Simulation summary

With DFT-r2SCAN, we obtain for CaCo2NSb (space group Cmcm) an electrons per atom (filled shells, Co 3d) of 7.8, a band centre from the Fermi level (filled shells, Co 3d) of -2.26 eV, an electrons per atom (filled shells, Sb 5s) of 1.6, a band centre from the Fermi level (filled shells, Sb 5s) of -10.44 eV, an electrons per atom (filled shells, Sb 5p) of 3.9 and a band centre from the Fermi level (filled shells, Sb 5p) of -3.90 eV.

Calculations on ILaTe (space group Pmmn) with r²SCAN+rVV10 yield a hole mass (along b) of 0.21 m_e, a hole mass (along a) of 1.4 m_e and a hole mass (along c) of 6.1 m_e.

With r²SCAN+U, we obtain for NiO6SbSn (space group C2/c) an elastic constant (C44) of 79.0 GPa, an elastic constant (C55) of 68.5 GPa, an elastic constant (C66) of 71.5 GPa, an elastic constant (C15) of 53.6 GPa, an elastic constant (C25) of 6.3 GPa and an elastic constant (C35) of 20.4 GPa.

Calculations on AsFe2Se3 (space group Pm) with DFT-r2SCAN yield a nearest neighbours (Fe–As) of 2.33 Å and a nearest neighbours (Fe–Se) of 2.36 Å.

Calculations on La2Sc2Ge2H (space group I4/mmm) with DFT-r2SCAN yield a mean Bader basin volume (La) of 26.4 Å³, a mean Bader basin volume (Sc) of 12.6 Å³, a mean Bader basin volume (Ge) of 34.2 Å³ and a mean Bader basin volume (H) of 8.9 Å³.

Calculations on La4RhSb (space group C2/c) with DFT-r2SCAN yield an interband ε2 (3 eV) of 13 and an interband ε2 (5 eV) of 6.5.

With DFT-r2SCAN, we obtain for Ba2Cd2Cu2S5 (space group C2/m) an electrons per atom (filled shells, S 3p) of 5.3 and a band centre from the valence band top (filled shells, S 3p) of -3.08 eV.

With DFT-r2SCAN, we obtain for IrMoNbRh (space group Pmmm) a colour CIELAB (L*) of 82, a colour CIELAB (a*) of -2, a colour CIELAB (b*) of -1 and a colour CIELAB (C*) of 2.

With DFT-r2SCAN, we obtain for Ni5SbSc (space group P4/mmm) a permittivity at 633 nm (ε1) of -13 and a permittivity at 633 nm (ε2) of 30.

With r²SCAN+rVV10, we obtain for C16H14NPS2 (space group Pc) a field gradient Vzz (P) of -12.7 ×10²¹ V/m², a field gradient's asymmetry (P) of 0.22, a field gradient Vzz (N) of -5.49 ×10²¹ V/m², a field gradient's asymmetry (N) of 0.12, a quadrupole coupling size (N) of 2.71 MHz and a highest NQR line (N) of 2.12 MHz.

With DFT-r2SCAN, we obtain for CaCu4La (space group Immm) a mean Bader basin volume (Ca) of 14.2 Å³, a mean Bader basin volume (La) of 22.8 Å³ and a mean Bader basin volume (Cu) of 20.8 Å³.

Calculations on AgMnO7V2 (space group C2) with r²SCAN+U yield a mean spins with what they induce (Mn) of 4 μB.

With DFT-r2SCAN, we obtain for Co2CrPd6 (space group Fmmm) a resistivity times mean free path along worst axis of 12.5 ×10⁻¹⁶ Ω m² and a spin polarisation of current of 26 %.

With DFT-HSE06, we obtain for Fe2Ga2S5 (space group P-3m1) a calculated band gap of 1.86 eV.

With DFT-r2SCAN, we obtain for Ga5RhSc2 (space group I4/mmm) a states at the Fermi level per eV per atom of its element (Sc 3d) of 0.68, a states at the Fermi level per eV per atom of its element (Rh 4d) of 0.68, a states at the Fermi level per eV per atom of its element (Ga 4s) of 0.074 and a states at the Fermi level per eV per atom of its element (Ga 4p) of 0.19.

Calculations on AgAl5 (space group P-1) with DFT-r2SCAN yield a shear modulus of 39.9 GPa, a Young's modulus of 105 GPa, a Poisson ratio of 0.32, a density of 4.15 g/cm³, a hydrostatic bulk modulus of 95.3 GPa and a universal anisotropy index of 0.17.